Compound & Space group & System & Method & Remark & Result \\
\hline
intermetallic DyCu4Al & No. 187 & - & r²SCAN, harmonic & - & softest optical mode frequency at the Γ point (r2SCAN, negative for an unstable mode) -27 cm⁻¹; highest optical phonon frequency at the Gamma point calculated with r2SCAN without LO/TO splitting 344 cm⁻¹; DFT (r2SCAN) frequency of the lowest-lying period-doubling lattice mode (imaginary taken as negative) 32 cm⁻¹; r2SCAN most negative phonon frequency (0 if no imaginary modes) -27 cm⁻¹; phonon cutoff frequency from r2SCAN 344 cm⁻¹ \\
Ba$_{2}$Sc$_{2}$O$_{5}$ (barium scandium oxide) & Ima2 & - & r²SCAN+rVV10 & - & shear modulus 51 GPa; Young's modulus of elasticity 133 GPa \\
Li5Cu2Ni3O10 & P-1 & (011) surface & DFT (r2SCAN) & - & specific surface energy 1.33 J/m2 \\
HfZr$_{2}$N (hafnium zirconium nitride) & Cmc2$_{1}$ & isolated Mo impurity & DFT (r2SCAN) & - & solution energy of Mo 1.17 eV; dissolution energy of molybdenum at saturation 1.40 eV; change in crystal volume on incorporating a single molybdenum impurity -8.5 Å3 \\
Hg$_{3}$CdTe$_{4}$ (mercury cadmium telluride) & P$\bar{4}$3m & I interstitial (I$_{\mathrm{i}}$) & r²SCAN+rVV10 & with the framework broken & single-atom iodine binding energy in the host -1.42 eV \\
LiMgGaF$_{6}$ (lithium magnesium gallium fluoride) & P4$_{2}$nm & - & hybrid DFT (HSE06) & - & computed E$_{gap}$ 8.82 eV \\
Li$_{2}$CuP (lithium copper phosphide) & P6$_{3}$/mmc & face: (1 1 0) & DFT (r2SCAN) & - & minimum surface energy among terminations of the (110) plane 0.89 J/m2 \\
FeTaSe$_{3}$ (iron tantalum selenide) & P2$_{1}$/m & (100)-oriented surface & r²SCAN+rVV10 & - & E$_{vac}$ − E$_{F}$ 5.30 eV \\